Calculated properties

## cobalt aluminide (space group Pm3̄m, No. 221), isolated [110] wire in vacuum, 0.93 nm in diameter,, 24 atoms per repeat, as Al12Co12
r2SCAN on rescaled PBEsol geometries results
remark: not checked against measurements
E − E_bulk per atom at 0 K: 0.831 eV atom⁻¹
excess energy per unit nominal surface area at 0 K: 2.75 J/m²

## tantalum phosphide (space group I4₁md, No. 109), unsupported (100) film with a thickness of 1.16 nm, made, 7 atomic layers
PBEsol on rescaled r2SCAN geometries results
remark: not checked against measurements
E − E_bulk per atom at 0 K: 0.516 eV atom⁻¹
excess energy per unit nominal surface area at 0 K: 3.09 J/m²

## cobalt (space group P6₃/mmc, No. 194), unsupported (0001) film with a thickness of 0.79 nm, made, 4 atomic layers
DFT (PBEsol) results
remark: not checked against measurements
E − E_bulk per atom at 0 K: 0.408 eV atom⁻¹
excess energy per unit nominal surface area at 0 K: 2.51 J/m²

## RhSi (space group P213), free-standing 1.16 nm diameter [110] nanowire, 54 atoms per repeat, as Rh27Si27
RPBE on rescaled r2SCAN geometries results
remark: not checked against measurements
E − E_bulk per atom at 0 K: 0.465 eV atom⁻¹
excess energy per unit nominal surface area at 0 K: 1.64 J/m²

## rhodium metal (space group Fm3̄m, No. 225), unsupported (110) film with a thickness of 0.67 nm, made, 5 atomic layers
r2SCAN meta-GGA results
remark: not checked against measurements; magnetic here, unlike the bulk, perhaps spuriously
E − E_bulk per atom at 0 K: 0.650 eV atom⁻¹
excess energy per unit nominal surface area at 0 K: 2.54 J/m²

## trimolybdenum silicide (space group Pm3̄n, No. 223), unsupported (110) film with a thickness of 0.43 nm, made, 5 atomic layers, both faces Si-terminated
PBEsol on rescaled r2SCAN geometries results
remark: not checked against measurements
excess energy with respect to bulk at 0 K with diamond-cubic silicon as the reference for surplus atoms: 0.730 eV atom⁻¹
nominal-area surface energy γ (0 K, excess atoms at the chemical potential of bulk Si in the diamond structure): 1.75 J/m²

## nickel monoaluminide (space group Pm3̄m, No. 221), isolated [110] wire in vacuum, 1.15 nm in diameter,, 36 atoms per repeat, as Al18Ni18
RPBE on rescaled r2SCAN geometries results
remark: not checked against measurements
E − E_bulk per atom at 0 K: 0.500 eV atom⁻¹
excess energy per unit nominal surface area at 0 K: 1.90 J/m²

## scandium trialuminide (space group Pm3̄m, No. 221), isolated [100] wire in vacuum, 0.92 nm in diameter,, 16 atoms per repeat, as Al12Sc4
PBEsol on rescaled r2SCAN geometries results
remark: not checked against measurements
E − E_bulk per atom at 0 K: 0.828 eV atom⁻¹
excess energy per unit nominal surface area at 0 K: 1.81 J/m²